r2SCAN+rVV10 predicts that the reaction Si3H8(g) → Si3H7* + H* (dissociative adsorption) at neighbouring atoms of two dimers in one row (bare Ge and bare Ge) on adsorbate-free Ge(001)-(2×1) (slab model with a 2.56 nm² lateral cell) has a Si-Ge distance at the transition state (a bond that the reaction forms) of 2.80 Å, a H-Ge distance at the transition state (a bond that the reaction forms) of 1.94 Å, a Si-H distance at the transition state (a bond that the reaction breaks) of 1.67 Å and a lower bound on the transition state's imaginary frequency of 155 cm-1.
r2SCAN predicts that the Ga-doped (10-12)[1-210] symmetric tilt GB in hcp Ru (replacing the least crowded ruthenium atom, one solute atom for every 0.69 nm²) (remark: this method missed its lab check) has a segregation energy from a substitutional site in bulk Ru (negative if bound) of -0.12 eV.